With SOGGA, we obtain for a Te substitutional on I (TeI) in RbAgI2 in I-4m2, No. 119 (1 in 18) a total spin magnetic moment of the cell of 0.998 Bohr magnetons and a maximum local spin moment of 0.365 Bohr magnetons.
With HSE06 hybrid DFT, we obtain for a neutral Rh-on-Mg antisite defect (RhMg) (next to 3 Cu) in Ba4Mg2RhCu in P-6m2, No. 187 (32-atom cell, from the pure elements) (remark: doubtful: it includes the strain energy of another functional's geometry) an energy of formation of -0.92 eV.
Calculations on V2NiPt3Si6 in Fmm2 with PET-OMat-S (machine-learned potential) yield a modulus of rigidity (Hill average) of 37.77 GPa, a Young's modulus E in the Hill approximation of 104.9 GPa, a highest zone-center phonon frequency of the computed cell of 373.4 1/cm, a VNi2Si3–VPt2Si3 mixing energy (P-4m2 endmembers as reference) of 5.095 meV per atom, a Poisson's ratio from the Hill-averaged bulk and shear moduli of 0.388 and a longitudinal sound velocity vl (polycrystalline) of 5.056 km s⁻¹.
Calculations on a Hg substitutional on Zn (HgZn) (site 1 of 3) in ordered Mg0.125Cd0.125Zn0.75S in P-42m, No. 111 (1 in 12) with DD-RSH-CAM yield a computed width of the largest electronic gap close to EF of 3.604 eV and a computed highest occupied to lowest unoccupied eigenvalue gap of 3.604 eV.
Calculations on a neutral O vacancy in BaMnWO6 in P312 (27-atom cell) with DFT (PBEsol) yield a total spin magnetic moment of the cell of 9 Bohr magnetons and a maximum local spin moment of 3.124 Bohr magnetons.
With DFT-LDA, we obtain for the (10-10) surface of Mg2Ga in P-62m (13.4 Å film) (remark: doubtful: it includes the strain energy of another functional's geometry) a surface formation energy of 0.88 J/m2.
With HSE06 hybrid DFT, we obtain for Sr2YSbO6 in R-3, No. 148 a ΔEf of -2.75 eV per atom.
With r2SCAN+rVV10, we obtain for CrSb3S8 in R-3m, No. 166 a ΔEf of -0.44 eV per atom.